OH⁻(aq) cleavage of the Si-O linkage in SiF₃-OAl(OH)₃⁻, a cluster representing Al silicate, 3 further explicit waters, etchant at 1 mol/L, associative path
functional: ωB97M-V/SMD//B3LYP-D4
remark: this method missed its lab check; continuum solvation is poor at so high a charge; includes the metal's uptake of water; the metal may hold too few waters; forms with a further bridge, which can be much lower, were left out
electronic energy of the product complex relative to the separated reactants: -124.9 kJ/mol